## electron-induced dipolar dissociation of gaseous ZrFCl into F⁻ and ZrCl⁺
r2SCAN-D4//ωB97X-D3(BJ) results
remark: not checked against measurements
thermochemical threshold Eth(0 K): 10.14 eV

## gas-phase dissociative electron attachment e⁻ + Ni(NMe2)2 → Ni(NMe2) + NMe2⁻
B2GP-PLYP-D3(BJ)//ωB97X-D3(BJ) results
remark: not checked against measurements; a ground state's spin is unsure; spin-contaminated; an electronic state is unsure
thermochemical threshold Eth(0 K): 2.83 eV

## electron-induced dipolar dissociation of gaseous SiClI into I⁻ and SiCl⁺
B2GP-PLYP-D3(BJ)//ωB97X-D3(BJ) results
remark: not checked against measurements
thermochemical threshold Eth(0 K): 7.29 eV

## gas-phase dissociative ionization e⁻ + AsMe2(iPr) → AsMe2 + iPr⁺ + 2 e⁻
r2SCAN-D4//ωB97X-D3(BJ) results
remark: not checked against measurements
thermochemical threshold Eth(0 K): 9.68 eV

## the gas-phase ion-pair formation e⁻ + Ga(NMe3) → Ga⁻ + NMe3⁺ + e⁻
PBE0-D3(BJ)//ωB97X-D3(BJ) results
remark: not checked against measurements; an atom's spin-orbit lowering may be too small
thermochemical threshold Eth(0 K): 7.78 eV

## dissociative ionization of gaseous SnCl(NH2)3 by electron impact to give SnCl(NH2)2 + NH2⁺ + 2 e⁻
PBE0-D3(BJ)//ωB97X-D3(BJ) results
remark: not checked against measurements
thermochemical threshold Eth(0 K): 14.03 eV

## gas-phase HfCl2⁺ production via e⁻ + HfCl2(OH) → HfCl2⁺ + OH + 2e⁻
PBE0-D3(BJ)//ωB97X-D3(BJ) results
remark: not checked against measurements
thermochemical threshold Eth(0 K): 13.05 eV

## appearance of Cl⁺ from gaseous SnCl3(OAc) under electron impact (co-products: SnCl2(OAc) + 2 e⁻)
r2SCAN-D4//ωB97X-D3(BJ) results
remark: not checked against measurements
thermochemical threshold Eth(0 K): 16.46 eV

## dissociative ionization of gaseous SnH2(NH2) by electron impact to give SnH2 + NH2⁺ + 2 e⁻
CCSD(T)//ωB97X-D3(BJ) results
remark: not checked against measurements
thermochemical threshold Eth(0 K): 13.18 eV

## gas-phase ion-pair formation e⁻ + InMe2(OPh) → InMe(OPh)⁺ + CH3⁻ + e⁻
ωB97M-V//ωB97X-D3(BJ) results
remark: not checked against measurements
thermochemical threshold Eth(0 K): 9.31 eV

## gas-phase dissociative ionization e⁻ + MoCl3(OEt) → MoCl3 + OEt⁺ (rearranged) + 2 e⁻
B2GP-PLYP-D3(BJ)//ωB97X-D3(BJ) results
remark: not checked against measurements
thermochemical threshold Eth(0 K): 9.77 eV

## gas-phase dissociative electron attachment e⁻ + MoCl2(NMe2) → MoCl2 + NMe2⁻
PBE0-D3(BJ)//ωB97X-D3(BJ) results
remark: not checked against measurements
thermochemical threshold Eth(0 K): 2.93 eV

## electron-induced dipolar dissociation of gaseous NH2 into H⁻ and NH⁺
CCSD(T)//ωB97X-D3(BJ) results
remark: not checked against measurements; a ground state's spin is unsure; spin-contaminated
thermochemical threshold Eth(0 K): 16.70 eV

## gas-phase dissociative ionization e⁻ + Hf(NMe2)3(OiPr) → Hf(NMe2)3⁺ + OiPr + 2 e⁻
PBE0-D3(BJ)//ωB97X-D3(BJ) results
remark: not checked against measurements
thermochemical threshold Eth(0 K): 10.40 eV

## gas-phase ion-pair formation e⁻ + Mo(MeCp)(CO)2 → Mo(CO)2⁺ + MeCp⁻ + e⁻
ωB97M-V//ωB97X-D3(BJ) results
remark: not checked against measurements; far from the other functionals
thermochemical threshold Eth(0 K): 9.47 eV

## gas-phase dissociative electron attachment e⁻ + HfCl(OMe)2 → HfCl(OMe)⁻ + OCH3
CCSD(T)//ωB97X-D3(BJ) results
remark: not checked against measurements
thermochemical threshold Eth(0 K): 4.32 eV